Simulation summary

uranyl oxide (space group #19), Nb at the U position, substituted fraction x = 1/8 by GGA-PBEsol => net spin moment of the cell 1 μB, largest spin moment on one atom 0.544 μB
ordered Cs1.5Na1.5As (space group #166), Cd at the Na position, substituted fraction x = 1/12 by r²SCAN (remark: doubtful) => net spin moment of the cell 0.220 μB, largest spin moment on one atom 0.004 μB